When the etch step (*CH2)(*O)2SiF + HF(g) → (*CH2)(*O)SiF2 + *OH (HF breaking the Si-O back bond; CH2 in place of one of the site's O neighbours) on α-cristobalite SiO2(101) with 4.9 single silanols per nm² (1.63 nm² cell) is calculated with r2SCAN+rVV10, the Si–F distance of the newly created bond at the product geometry is 1.59 Å and the O–H distance of the newly created bond at the product geometry is 0.97 Å.
We ran optB88-vdW//rev-vdW-DF2 on scission of surface-bound CCCHCHCC into surface-bound CHCHCC and C2 on Mo(111) (remark: the same calculation in rev-vdW-DF2 missed its lab check) and found that its ETS − EIS, with the adsorbed reactant as initial state is 1.31 eV.
When interstitial Fe in diamond cubic Si [Fd-3m] (charge +1, spin 3/2, about C3v symmetry, nucleus: Si with 4 Si at 2.35 to 2.42 Å and 1 Fe at 2.43 Å, 2.43 Å from the atom with the most spin, mean of 3 alike) is calculated with PBEsol on HSE06 geometries (remark: the isotropic part lacks core polarization), the isotropic hyperfine constant a(²⁹Si) is 1.96 MHz and the A_dip(²⁹Si) (A∥ = A_iso + 2A_dip) is 1.71 MHz.
We ran r2SCAN+rVV10 on a rearranged bare (010)-oriented beta-Ga2O3 surface that has adsorbed 10.2 × 10¹⁴ HBr molecules/cm² (1.37 nm² cell) (remark: a rebuilt layer, which a real surface needn't reach) and found that its mean Bader charge of added H bonded to 1 O is 0.61 e and its mean H-O bond length for added hydrogen bonded to 1 O is 0.983 Å.
When AlH(CH3CH(CH3)O) adsorbed on Al-terminated γ-TiAl(110) is calculated with optB88-vdW//rev-vdW-DF2 (remark: the same calculation in rev-vdW-DF2 missed its lab check), the energy of formation from Al(s), CH4(g), H2O(g) and H2(g) is -0.29 eV.
We ran RPBE + transition-state theory with a kT/h prefactor on a Si dangling bond (backed by three Si, a centre of the Pb family) near the interface of SiO2 on (001) silicon (model 2) (1.2 Å into the Si from interface 2, total charge 0, reaction: Si-H + HF → Si-F + H2) (remark: one path at one site in one model; not checked against measurements) and found that its decadic logarithm of the forward rate constant in 1/s, corrected for zero-point energy, at 125 °C is -4.0 and its decadic logarithm of the forward rate constant in 1/s, corrected for zero-point energy, at 400 °C is 3.1.
We ran scalar-relativistic PBE0 on an isolated pair of neutral Ge and Pb atoms (lowest electronic state found, relative to the separate atoms) (remark: not checked against measurements; lacks spin-orbit coupling, which matters here) and found that its interaction energy at a separation of 1.1 Å is 136.1 eV, its interaction energy at a separation of 1.2 Å is 85.80 eV, its interaction energy at a separation of 1.3 Å is 54.52 eV, its interaction energy at a separation of 1.4 Å is 34.69 eV, its interaction energy at a separation of 1.5 Å is 21.89 eV and its interaction energy at a separation of 1.6 Å is 13.53 eV.
When an isolated neutral Sc–Os atom pair (lowest electronic state found, the interaction energy over the bare nuclei's repulsion) is calculated with scalar-relativistic r2SCAN (remark: not checked against measurements), the ratio of the interatomic potential to the unscreened nuclear Coulomb repulsion at 0.3 Å is 0.118, the ratio of the interatomic potential to the unscreened nuclear Coulomb repulsion at 0.35 Å is 0.0918, the ratio of the interatomic potential to the unscreened nuclear Coulomb repulsion at 0.4 Å is 0.0719, the ratio of the interatomic potential to the unscreened nuclear Coulomb repulsion at 0.45 Å is 0.0567, the ratio of the interatomic potential to the unscreened nuclear Coulomb repulsion at 0.5 Å is 0.0453 and the ratio of the interatomic potential to the unscreened nuclear Coulomb repulsion at 0.6 Å is 0.0299.
We ran rev-vdW-DF2 on Co(0001) with adsorbed CH2C(O)CHC(C)O and found that its d_min(C–Co), adsorbate C to surface Co is 1.85 Å, its d_min(O–Co), adsorbate O to surface Co is 1.98 Å, its largest C-C bond length inside the adsorbate is 1.47 Å and its length of the C–O bond in the adsorbed state is 1.35 Å.
When the gas-phase dissociative ionization e⁻ + SiMe2(OH)2 → SiMe(OH)2 + CH3⁺ + 2 e⁻ is calculated with PBE0-D3(BJ)//ωB97X-D3(BJ) (remark: not checked against measurements), the thermochemical onset at 0 K is 13.89 eV.
We ran r2SCAN with HSE06 band edges + a hydrogenic model with r2SCAN's band mass on Cl on N's site in Ta3N5 [Cmcm] (on the 8f site with 3 Ta neighbours at a mean 2.01 Å) and found that its charge-state transition level (+2/+1) referenced to the VBM is 2.26 eV, its charge-state transition level (+2/+1) under the CBM is 0.01 eV, its charge-state transition level (+1/0) referenced to the VBM is 2.27 eV and its donor ionization energy (+1/0) is 0.00 eV.
We ran r2SCAN ΔSCF on a fluorine interstitial defect in monoclinic IGZO [No. 10] (Ga and Zn ordered in rows, charge -1, atom: F with 1 Ga at 1.96 Å, 2 Zn at 2.02 Å and 6 O at 2.35 to 2.43 Å, part of the defect) (remark: such values missed their lab check, which had only other elements) and found that its F 1s XPS chemical shift vs. F on the O site (q = +1) is -2.33 eV, its initial-state F 1s binding-energy shift with respect to the F_O defect with charge +1 is -2.64 eV and its final-state component of the F 1s CLS (vs. F_O with q = +1) is 0.31 eV.
We ran PBEsol on trigonal Al2CaGe2 [No. 164] (r2SCAN structure) and found that its resistivity–mean free path product for transport along a, constant-λ approximation is 57.8 ×10⁻¹⁶ Ω m², its c-axis ρ₀λ figure of merit in the constant-mean-free-path approximation is 120 ×10⁻¹⁶ Ω m² and its ratio λ/⟨σ⟩ of mean free path to direction-averaged conductivity (constant λ) is 69.8 ×10⁻¹⁶ Ω m².
We ran r2SCAN+rVV10 on a free-standing (100) film of 8 cation layers cut from polar orthorhombic (Pca21) HfO2 (polar axis c, with 2 H2O taken up on each face per 25 Å² cell) (remark: not checked against measurements; sensitive to the arrangement of H; the k-mesh can miss a band edge) and found that its electron affinity from the bulk CBM, averaged over both surfaces is 1.26 eV.
We ran CCSD(T)//ωB97X-D3(BJ) on electron-impact dissociative attachment of PbI4 gas forming PbI3 and I⁻ (remark: not checked against measurements) and found that its thermochemical onset at 0 K is -1.40 eV.
We ran PBEsol at r2SCAN's lattice on the complex formed by a nitrogen vacancy and a hydrogen interstitial defect in β-silicon nitride [No. 176] (charge -2, Cs symmetry, local vibrational mode: the only one, mainly a stretch of Si-H) and found that its mode frequency (harmonic) is 1775 cm-1.
We ran ωB97M-V//PBE0-D3(BJ) on the gas-phase reaction Co(iPr-amd)3 + H2O → Co(OH)(iPr-amd)2 + HiPr-amd (iPr-amd: N,N'-diisopropylacetamidinato) (remark: not checked against measurements; a ground state's spin is unsure) and found that its reaction enthalpy at 298 K is 69.4 kJ mol⁻¹, its ΔG (298 K, 1 bar) is 35 kJ mol⁻¹, its ΔG (500 K, 1 bar) is 14 kJ mol⁻¹ and its ΔG (700 K, 1 bar) is -7 kJ mol⁻¹.
We ran scalar-relativistic ωB97M-V on an isolated neutral Co–Ag atom pair (lowest electronic state found, classical scattering by the repulsive part of the potential, by centre-of-mass energy) (remark: not checked against measurements) and found that its cross section for momentum transfer at an energy of 100 eV is 4.14 Å², its cross section for momentum transfer at an energy of 300 eV is 2.56 Å², its cross section for momentum transfer at an energy of 1000 eV is 1.40 Å² and its cross section for momentum transfer at an energy of 3000 eV is 0.766 Å².
We ran RPBE//rev-vdW-DF2 on NH* dissociation into H* and N* on Rh(111) with 7.9 preadsorbed NH per nm² (1.01 nm² cell) (remark: the layer rearranges into a higher form than its reference, and a lower one may exist) and found that its ETS − EIS, with the adsorbed reactant as initial state is 1.18 eV, its reverse barrier height, Eb,rev, from products at infinite separation on the surface is 0.82 eV and its change in transition-state energy from the clean surface, with both energies relative to the gas is 1.64 eV.
When the reaction Si-CH3 + H2O → Si-OH + CH4 of one molecule with one Si-CH3 bond in methylated silica glass (SiCOH) with three Si atoms per methyl group (simulation cell Si30C10O55H30) (at one 1.83 Å bond picked for a low product, with the attacked Si bonded to 3 O and 1 C, and the leaving C to 3 H and 1 Si at angles of 109°, 112° and 113° to the bond) is calculated with r2SCAN+rVV10 (remark: barely checked against measurements; the glass is a bond-switching model; probably about 0.2 eV too low, to judge by coupled cluster on molecules), the transition-state energy relative to the gas-phase molecule and pristine glass is 1.47 eV and the energy barrier relative to the most stable pre-reaction complex at the bond is 1.54 eV.
We ran one-shot HSE06 on r2SCAN+rVV10 orbitals and geometries on a c-ZrO2 (110) slab in vacuum (Fm-3m, 8 cation layers) (with 2 H2O taken up on each face per 36 Å² cell) (remark: not checked against measurements; the film left that phase as it relaxed, and what it became depends on the search) and found that its surface excess energy per unit area relative to the parent crystal and gaseous H2O at 0 K, averaged over both sides is -0.237 J/m^2 and its excess energy over the bulk monoclinic (P21/c) polymorph and free H2O molecules at 0 K is 107.0 meV per cation.
We ran ωB97M-V//ωB97X-D3(BJ) on the gas-phase dissociation In(SiH3)3⁻ → In(SiH3)2⁻ + SiH3 (remark: not checked against measurements) and found that its D(0 K) is 2.09 eV.
We ran RPBE on cubic silicon carbide [No. 216] (in shear on (111) along [1-10], other stresses relaxed) and found that its shear component of the Cauchy stress at an imposed shear strain of 42% is 27.9 GPa.
When HfO2:Ti (Pca2₁, Ti on 6.25% of cation sites) ((001) film at +1% biaxial strain, one quasi-random Hf30Ti2O64 cell, single domain, axis 1 the long one and 3 along the polarization as counted from fluorite) is calculated with PBEsol (remark: not checked against measurements), the stiffness matrix element C44 is 84 GPa, the stiffness matrix element C55 is 71 GPa and the stiffness matrix element C66 is 116 GPa.